Computed values

Ta2Ru [Fmmm] by DFT-HSE06 => Hill shear modulus 104.3 GPa, VRH Young's modulus 276.0 GPa, Poisson's ratio (Hill) 0.323, longitudinal sound velocity vl (polycrystalline) 5.050 km/s, S-wave velocity of the polycrystalline material 2.584 km/s, Debye characteristic temperature from elastic data 339.2 K
CdHgSe2 [Cm] by Stillinger-Weber (force field) => Hill shear modulus 24.52 GPa, VRH Young's modulus 63.65 GPa, Poisson's ratio (Hill) 0.298, longitudinal sound velocity vl (polycrystalline) 3.489 km/s, S-wave velocity of the polycrystalline material 1.871 km/s, Debye characteristic temperature from elastic data 205.1 K
CaPdAuAl2 [Fmm2] by PET-MAD-S 1.6 (machine-learned potential) => Hill shear modulus 26.77 GPa, VRH Young's modulus 72.69 GPa, Poisson's ratio (Hill) 0.357, longitudinal sound velocity vl (polycrystalline) 4.238 km/s, S-wave velocity of the polycrystalline material 1.997 km/s, Debye characteristic temperature from elastic data 247.9 K
Ag2GeS3 [Imm2] by PET-OMAD-S (machine-learned potential) => Hill shear modulus 15.04 GPa, VRH Young's modulus 41.72 GPa, Poisson's ratio (Hill) 0.387, longitudinal sound velocity vl (polycrystalline) 4.062 km/s, S-wave velocity of the polycrystalline material 1.746 km/s, Debye characteristic temperature from elastic data 211.0 K
Rh6NiAl5 [Cmmm] by SevenNet-l3i5 (machine-learned potential) => Hill shear modulus 61.02 GPa, VRH Young's modulus 166.5 GPa, Poisson's ratio (Hill) 0.364, longitudinal sound velocity vl (polycrystalline) 5.859 km/s, S-wave velocity of the polycrystalline material 2.708 km/s, Debye characteristic temperature from elastic data 381.6 K
Al5AsTe3Se [Imm2] by PET-OMAD-S (machine-learned potential) => Hill shear modulus 25.04 GPa, VRH Young's modulus 65.73 GPa, highest Γ-point phonon frequency of the simulation cell 265.1 cm^-1, Poisson's ratio (Hill) 0.312, longitudinal sound velocity vl (polycrystalline) 4.250 km/s, S-wave velocity of the polycrystalline material 2.220 km/s
K2AgSb [Cmcm] by DFT-r2SCAN => Hill shear modulus 9.90 GPa, VRH Young's modulus 25.42 GPa, Poisson's ratio (Hill) 0.283, longitudinal sound velocity vl (polycrystalline) 2.964 km/s, S-wave velocity of the polycrystalline material 1.629 km/s, Debye characteristic temperature from elastic data 166.5 K
Pt6AlIn [Fm-3m] by SevenNet-0 (machine-learned potential) => Hill shear modulus 47.64 GPa, VRH Young's modulus 133.3 GPa, C11 266.2 GPa, C12 197.7 GPa, C44 59.42 GPa, highest Γ-point phonon frequency of the simulation cell 171.3 cm^-1
Sc6AsP2Sb2Bi [C2/m] by PET-MAD-S 1.6 (machine-learned potential) => Hill shear modulus 52.42 GPa, VRH Young's modulus 128.7 GPa, highest Γ-point phonon frequency of the simulation cell 296.3 cm^-1, alloy formation enthalpy from the C2/m parent compounds Sc6As3Sb2Bi and Sc6P3Sb2Bi 2.094 meV per atom, Poisson's ratio (Hill) 0.228, longitudinal sound velocity vl (polycrystalline) 5.301 km/s
HfZr3Se6 [R3] by PET-MAD-S 1.6 (machine-learned potential) => Hill shear modulus 42.91 GPa, VRH Young's modulus 106.1 GPa, highest Γ-point phonon frequency of the simulation cell 244.9 cm^-1, alloy formation enthalpy from the R-3 parent compounds Hf2Se3 and Zr2Se3 -2.628 meV per atom, Poisson's ratio (Hill) 0.237, longitudinal sound velocity vl (polycrystalline) 4.385 km/s
MgAg2TiS4 [I-4] by PET-OMat-S+D3(BJ) (machine-learned potential) => Hill shear modulus 8.29 GPa, VRH Young's modulus 23.84 GPa, C11 74.42 GPa, C12 59.80 GPa, C13 58.40 GPa, C33 69.07 GPa
Sc4Zn3Si [R-3m] by PET-OMat-S (machine-learned potential) => Hill shear modulus 34.47 GPa, VRH Young's modulus 90.18 GPa, C11 151.4 GPa, C12 52.32 GPa, C13 30.84 GPa, C33 173.4 GPa
PtNi2Cu3 [P3m1] by EAM (force field) => Hill shear modulus 53.43 GPa, VRH Young's modulus 142.9 GPa, C11 235.3 GPa, C12 112.0 GPa, C13 91.37 GPa, C33 258.7 GPa
CuTi2Si2 [C2/m] by PET-OMat-S (machine-learned potential) => Hill shear modulus 84.22 GPa, VRH Young's modulus 212.1 GPa, highest Γ-point phonon frequency of the simulation cell 448.4 cm^-1, Poisson's ratio (Hill) 0.259, longitudinal sound velocity vl (polycrystalline) 7.211 km/s, S-wave velocity of the polycrystalline material 4.111 km/s
TaRuCu2 [I4/mmm] by PET-MAD-S 1.6 (machine-learned potential) => Hill shear modulus 51.63 GPa, VRH Young's modulus 142.0 GPa, C11 266.2 GPa, C12 258.6 GPa, C13 117.3 GPa, C33 238.6 GPa
Ga2Sc3InN6 [P1] by PET-OMat-S (machine-learned potential) => Hill shear modulus 53.87 GPa, VRH Young's modulus 142.9 GPa, highest Γ-point phonon frequency of the simulation cell 604.8 cm^-1, alloy formation enthalpy from the Imm2 parent compounds GaIn2N3 and GaSc2N3 2.013 meV per atom, Poisson's ratio (Hill) 0.327, longitudinal sound velocity vl (polycrystalline) 6.662 km/s
YbPd2 [Fd-3m] by SevenNet-l3i5 (machine-learned potential) => Hill shear modulus 31.92 GPa, VRH Young's modulus 87.18 GPa, C11 137.1 GPa, C12 93.71 GPa, C44 41.34 GPa, highest Γ-point phonon frequency of the simulation cell 262.6 cm^-1
Mo2Ru3Ni [P3m1] by PET-OMat-S (machine-learned potential) => Hill shear modulus 99.74 GPa, VRH Young's modulus 264.0 GPa, C11 369.9 GPa, C12 202.9 GPa, C13 166.1 GPa, C33 431.6 GPa
BaAu2GaAl [P4/nmm] by MACE-MPA-0 (machine-learned potential) => Hill shear modulus 19.34 GPa, VRH Young's modulus 52.20 GPa, C11 96.31 GPa, C12 31.01 GPa, C13 46.17 GPa, C33 80.93 GPa
La4TeSe2S5 [P1] by PET-OMAD-S (machine-learned potential) => Hill shear modulus 15.90 GPa, VRH Young's modulus 43.20 GPa, highest Γ-point phonon frequency of the simulation cell 299.1 cm^-1, alloy formation enthalpy from the P1 parent compounds La4Se3S5 and La4Te3S5 29.17 meV per atom, Poisson's ratio (Hill) 0.358, longitudinal sound velocity vl (polycrystalline) 3.581 km/s
RbScHgF6 [P312] by SOGGA => Hill shear modulus 9.37 GPa, VRH Young's modulus 25.22 GPa, C11 57.17 GPa, C12 39.29 GPa
Cd2Si2SbPAs2 [C2] by DFT-HSE06 => Hill shear modulus 34.56 GPa, VRH Young's modulus 88.54 GPa, alloy formation enthalpy from the I212121 parent compounds CdSiPAs and CdSiSbAs 2.872 meV per atom, Poisson's ratio (Hill) 0.281, longitudinal sound velocity vl (polycrystalline) 4.800 km/s, S-wave velocity of the polycrystalline material 2.650 km/s
Ti3TaCu2 [P4/mmm] by PET-OMat-S (machine-learned potential) => Hill shear modulus 44.03 GPa, VRH Young's modulus 118.8 GPa, C11 187.2 GPa, C12 85.84 GPa, C13 120.9 GPa, C33 153.8 GPa
TiV7O16 [P1] by MACE-MPA-0 (machine-learned potential) => Hill shear modulus 61.73 GPa, VRH Young's modulus 164.7 GPa, highest Γ-point phonon frequency of the simulation cell 733.9 cm^-1, alloy formation enthalpy from the Pbca parent compounds TiO2 and VO2 2.572 meV per atom, Poisson's ratio (Hill) 0.334, longitudinal sound velocity vl (polycrystalline) 7.674 km/s